Computed values

When Ba3MgRuIrO9 (space group P-3m1) is calculated with r2SCAN, the electron eff. mass (ab plane) is 2.8 m₀.
We ran r2SCAN+rVV10 on Zr2Te4O11Cl2 (space group P-1) and found that its electron effective mass along a direction 9° from [101] is 1.3 m₀, its electron effective mass along a direction 10° from [1−1−1] is 1.7 m₀ and its electron effective mass along a direction 9° from [110] is 3.1 m₀.
When Ca2AgSbSe4 (space group P2/m) is calculated with r2SCAN+rVV10, the electron m* (∥ b) is 0.15 m₀, the electron effective mass along a direction 11° from [101] is 0.43 m₀ and the electron effective mass along a direction 10° from [10−1] is 0.69 m₀.
We ran r2SCAN+rVV10 on RaGdAgSe3 (space group Cmcm) and found that its me*[100] is 0.48 m₀, its electron m* (∥ b) is 0.92 m₀ and its electron effective mass me* along the c direction is 1.1 m₀.
When Ba3In2As4 (space group C2/c) is calculated with r2SCAN+rVV10, the electron m* (∥ b) is 0.17 m₀, the effective electron mass at 19° to the ab-plane normal is 0.31 m₀ and the effective electron mass at 19° to the a direction is 1.5 m₀.
When Rb2PdBr2Cl2 (space group Cmmm) is calculated with r2SCAN+rVV10, the me*[100] is 0.56 m₀, the electron m* (∥ b) is 0.80 m₀ and the electron effective mass me* along the c direction is 10 m₀.
When calcium monocarboaluminate (Ca4Al2(CO3)(OH)12·5H2O) is calculated with r2SCAN+rVV10, the electron effective mass along a direction 25° from [1−11] is 0.53 m₀, the electron effective mass along a direction 12° from [11−1] is 0.54 m₀ and the electron effective mass along a direction 9° from [1−1−1] is 0.64 m₀.
We ran r2SCAN on Li2BaPa2O7 (space group I4/mmm) and found that its electron eff. mass (ab plane) is 11 m₀.
We ran r2SCAN+rVV10 on Ba6SbAs2P (space group P21/c) and found that its electron m* at 15° relative to the c axis is 0.23 m₀, its electron m* (∥ b) is 0.32 m₀ and its me* at 15° from the (100) plane normal is 0.34 m₀.
We ran r2SCAN+rVV10 on GeO2N (space group P2/m) and found that its electron m* (∥ b) is 0.34 m₀, its effective electron mass at 3° to the a direction is 0.53 m₀ and its effective electron mass at 3° to the ab-plane normal is 13 m₀.
We ran r2SCAN+rVV10 on NaLiIn2I4 (space group P2/m) and found that its electron effective mass along a direction 7° from [101] is 0.27 m₀, its electron m* (∥ b) is 0.62 m₀ and its electron effective mass along a direction 11° from [10−1] is 0.68 m₀.
We ran r2SCAN+rVV10 on Rb4Ce3US8 (space group R-3m) and found that its electron eff. mass (ab plane) is 0.89 m₀ and its electron effective mass me* along the c direction is 0.92 m₀.